First-principles data

scalar-relativistic r2SCAN predicts that the Mn–Re pair (neutral atoms, isolated) (lowest electronic state found, head-on collision, by centre-of-mass energy) (remark: not checked against measurements) has a distance of closest approach (at 300 eV) of 0.842 Å, a distance of closest approach (at 1000 eV) of 0.637 Å and a distance of closest approach (at 3000 eV) of 0.4608 Å. optB88-vdW//rev-vdW-DF2 gives the fragmentation of surface-bound Mo(HBr)NBr into surface-bound MoNBr and HBr on the (001) face of beta-Mo₂N terminated by molybdenum and nitrogen (remark: this method puts whole depositions too far uphill) a reaction energy (each species adsorbed separately) of -0.19 eV. ωB97X-D3(BJ) gives gaseous TiCp(OMe) (name: (cyclopentadienyl)(methoxo)titanium) a Hirshfeld charge on the Ti atom of 0.35 e, a Hirshfeld charge on the cyclopentadienyl ligand of -0.10 e, a Hirshfeld charge on the methoxo ligand of -0.25 e, a Hirshfeld spin population on the Ti atom of 1.82, a Hirshfeld spin population on the cyclopentadienyl ligand of 0.16 and a Hirshfeld spin population on the methoxo ligand of 0.02. transition-state theory on r2SCAN+rVV10 gives the ligand transfer F* + HI → I* + HF, which hands I to a top Al atom (originally bonded to 3 O and 3 F) on fluorinated α-Al₂O₃(0001) with 15.3×10¹⁴ F/cm² (1.37 nm² cell) (remark: this method missed its lab check on barriers; a lower path may exist) a log10 of the rate of crossing the barrier in s⁻¹ (from the gas at 1 Torr, per free site, 150 °C) of -40.0, a log10 of the rate of crossing the barrier in s⁻¹ (from the gas at 1 Torr, per free site, 250 °C) of -31.7, a log10 of the rate of crossing the barrier in s⁻¹ (from the gas at 1 Torr, per free site, 350 °C) of -26.1, a log10 of the rate constant of crossing the barrier in s⁻¹ (from the adsorbed state, 150 °C) of -32.1 and a log10 of the rate constant of crossing the barrier in s⁻¹ (from the adsorbed state, 250 °C) of -23.6. LAK + Boltzmann transport predicts that O-covered hcp Ru(101̄0), 4.3 O atoms nm⁻², random deposition followed by annealing (mean of 2 samples, cut with its top layer 0.78 Å above the next, 92 Å² surface cell) (remark: the same calculation in r2SCAN missed its lab check) has a diffuseness 1 - p of electron scattering (share of drift momentum lost, 0 if specular) of 0.833, an added resistivity times thickness per surface of a thick film (averaged over current directions) of 5.63 μΩ cm nm, an added resistivity times thickness per surface of a thick film (current along [1-210]) of 7.42 μΩ cm nm and an added resistivity times thickness per surface of a thick film (current along [0001]) of 3.85 μΩ cm nm. ωB97M-V//r2SCAN+rVV10 predicts that SiHCl₃ adsorbate on a clean TiO₂(101) substrate (anatase phase) (coverage 0.86 per nm², intact) (remark: not checked against measurements; at best metastable, as a reacted form is lower in r2SCAN+rVV10) has an adsorption energy (negative if bound) of -0.78 eV. r2SCAN gives an O atom (bonded to 4 In at 2.05 to 2.29 Å) in amorphous InGaZnO4 (cooled at 3 K/ps) (defect-free, quenched sample 4) (remark: such values missed their lab check; a learned potential made the glass) a quadrupole coupling C_Q of ¹⁷O of -1.59 MHz and a field-gradient asymmetry η of 0.79. ωB97M-V//ωB97X-D3(BJ) gives the gas-phase DEA pathway from Rh(SiH₃)(CO)₂ to the fragment anion SiH₃⁻ and its neutral counterpart Rh(CO)₂ (remark: not checked against measurements) a thermochemical threshold energy at 0 K of 1.47 eV.